crystal & space group & system & functional & result \\
\hline
h-boron nitride & P6₃/mmc & defect pair of the nitrogen vacancy and a hydrogen interstitial (V_N–Hᵢ), experimental lattice parameters, q = -1, S = 1/2, approximately Cs symmetry & PBEsol on HSE06 geometries & net spin magnetization summed over all B sites 0.85 electrons; net spin magnetization summed over all H sites 0.04 electrons; net spin magnetization summed over all N sites 0.11 electrons \\
diamond cubic Si & Fd-3m & B on Si's site next to interstitial Fe, charge +1, spin 2, about Cs symmetry & HSE06 & net spin magnetization summed over all B sites 0.07 electrons; net spin magnetization summed over all Fe sites 3.14 electrons; net spin magnetization summed over all Si sites 0.79 electrons \\
α-quartz SiO2 & P3221 & B on Si's site next to Mg on Si's site, charge 0, spin 1/2, about C1 symmetry & PBEsol on HSE06 geometries & net spin magnetization summed over all B sites 0.00 electrons; net spin magnetization summed over all Mg sites 0.00 electrons; net spin magnetization summed over all O sites 1.00 electrons; net spin magnetization summed over all Si sites 0.01 electrons \\